First-principles data

Substitutional tin on the aluminum site (site 2 of 2) in rhombohedral InGa₄Al₂As₇ in R3m (1 out of 8) was studied in HSE06 (remark: doubtful), where its theoretical widest gap near the Fermi level equals 0.531 eV.

Within LDA, triclinic ordered GaP₀.₅Sb₀.₅ in P1 is found to have a theoretical widest gap near the Fermi level of 0.298 eV and a theoretical gap between filled and empty levels of 0.298 eV.

Within r2SCAN, the (110) surface of NiAg8 in I4/mmm (18.0 Å film) is found to have a mean distance to the nearest neighbour of 2.788 Å, a distance between the film's outermost nuclei of 16.07 Å and a shortest distance between two atoms of 2.764 Å.

Within PBEsol, hexagonal lithium cesium molybdate in P6₃ is found to have a volume of 19.1 Å³/atom.